Computed values

We ran HSE06 on CoAg (space group P-3m1, trigonal) and found that its formation energy is 0.1 eV per atom. When FeAuSb4 (space group P21/c, monoclinic) is calculated with HSE06 (remark: doubtful: it includes the strain energy of another functional's geometry), the formation energy is 0.2 eV per atom. When Cs6Sn2Bi3Sb3 (space group P1, triclinic) is calculated with GGA-PBEsol (remark: doubtful: it relaxed to a cell whose proportions differ from the given one's by over 8%), the formation energy is -0.4 eV per atom. When TiMnRh2 (space group P4/mmm, tetragonal) is calculated with r²SCAN (remark: doubtful: it includes the strain energy of another functional's geometry), the formation energy is -0.8 eV per atom. When Sc3HfC2Sb2 (space group P3m1, trigonal) is calculated with OFR2 (remark: doubtful: it includes the strain energy of another functional's geometry), the formation energy is -0.9 eV per atom. When Ba2Sn3O8 (space group C2/m) is calculated with HSE06, the formation energy is -2.1 eV per atom. We ran GGA-PBEsol on La4Bi2AsN2 (space group C2/m, monoclinic) and found that its formation energy is -1.2 eV per atom. We ran SCAN+rVV10 on Ti2TaMo2 (space group R-3m, rhombohedral) and found that its formation energy is -0.2 eV per atom. When PbSnSTe (space group Pmm2, orthorhombic) is calculated with r²SCAN, the formation energy is -0.4 eV per atom. We ran vdW-DF2 on ScZrIn (space group P63/mmc, hexagonal) (remark: doubtful: it includes the strain energy of another functional's geometry) and found that its formation energy is -0.2 eV per atom. When InAsP2Se6 (space group P21, monoclinic) is calculated with MS2 (remark: doubtful: it includes the strain energy of another functional's geometry), the formation energy is -0.1 eV per atom. When Cu6Zn (space group R-3, rhombohedral) is calculated with GGA-PBEsol, the formation energy is 0.0 eV per atom. We ran r2SCAN+rVV10 on BaY2NiO5 (space group Immm, orthorhombic) (remark: not the ground state; doubtful: it includes the strain energy of another functional's geometry) and found that its formation energy is -3.1 eV per atom. When Sn2PbMg2Se2Te3 (space group Immm, orthorhombic) is calculated with r²SCAN, the formation energy is -0.7 eV per atom. When Y2ScRh3 (space group P4/mmm, tetragonal) is calculated with MS1 (remark: doubtful: it includes the strain energy of another functional's geometry), the formation energy is -0.9 eV per atom. We ran WC on Ca6HfSe5S3 (space group Fmm2, orthorhombic) (remark: doubtful: it includes the strain energy of another functional's geometry) and found that its formation energy is -2.0 eV per atom. We ran HSE06 on RuPd3Si4 (space group Pm) (remark: doubtful: it includes the strain energy of another functional's geometry) and found that its formation energy is -0.7 eV per atom. When KCuTe (space group P63/mmc, hexagonal) is calculated with HSE06, the formation energy is -0.8 eV per atom. We ran HSE06 on ZnInSn (space group F-43m) (remark: doubtful: it includes the strain energy of another functional's geometry) and found that its formation energy is 0.1 eV per atom. When AgSb2Te4 (space group R-3m) is calculated with MACE-MPA-0 (machine-learned potential) (remark: doubtful: it includes the strain energy of another functional's geometry), the formation energy is -0.1 eV per atom. When ZrSeTe (space group P21/m) is calculated with r2SCAN+D3(BJ), the formation energy is -1.3 eV per atom. When CsAgRuBr5Cl (space group P1, triclinic) is calculated with PET-OMat-S (machine-learned potential), the formation energy is -0.8 eV per atom. When Sn2SiGeTe6 (space group P31m, trigonal) is calculated with r2SCAN+rVV10, the formation energy is -0.2 eV per atom. We ran SevenNet-l3i5 (machine-learned potential) on Ti7Ni3 (space group P63mc, hexagonal) and found that its formation energy is -0.3 eV per atom. We ran r2SCAN+SOC on Pd5AuCu2 (space group I4/mmm, tetragonal) and found that its formation energy is -0.1 eV per atom. We ran LDA on Ni2Sn2Sb (space group P21/m, monoclinic) (remark: doubtful: it includes the strain energy of another functional's geometry) and found that its formation energy is -0.2 eV per atom. We ran HSE06 on Y2VIrRh2 (space group C2/m, monoclinic) (remark: doubtful: it includes the strain energy of another functional's geometry) and found that its formation energy is -0.9 eV per atom. We ran GGA-PBEsol on Pb5SnTe6 (space group C2/m, monoclinic) and found that its formation energy is -0.4 eV per atom. When MgHfO3 (space group R-3, rhombohedral) is calculated with r2SCAN+D3(BJ), the formation energy is -3.5 eV per atom. We ran GGA-PBEsol on β-Ag2CdI4 (space group I-42m, tetragonal) and found that its formation energy is -0.5 eV per atom. When Ta2V3Re6Si (space group Amm2, orthorhombic) is calculated with N12, the formation energy is -0.3 eV per atom. We ran r²SCAN on In2AlGa2P3S3 (space group Pmm2, orthorhombic) and found that its formation energy is -0.6 eV per atom.